| Compound | Symmetry | Case | Method | Remark | log₁₀ cv for 50% F trapping at 100 °C (cv in vacancies per host atom) | log₁₀ cv for 50% F trapping at 400 °C (cv in vacancies per host atom) | log₁₀ cv for 50% F trapping at 800 °C (cv in vacancies per host atom) |
|---|---|---|---|---|---|---|---|
| MoN | Pnma | F trapped at a vacancy of N | PBEsol on rescaled r2SCAN geometries | not checked against measurements | -52.1 | -29.3 | -18.7 |
| TiC | Fm-3m | F trapped at a vacancy of Ti | r2SCAN+rVV10 on rescaled r2SCAN geometries | not checked against measurements; the lone vacancy reconstructs, with host C displaced off the lattice sites | -54.2 | -29.9 | -18.6 |
| Ti2AlN | P63/mmc | F trapped at a vacancy of Ti | DFT-r2SCAN | not checked against measurements | -14.0 | -8.0 | -5.3 |
| Re | P63/mmc, #194 | vacancy-trapped fluorine | DFT-r2SCAN | not checked against measurements | -47.9 | -26.8 | -17.0 |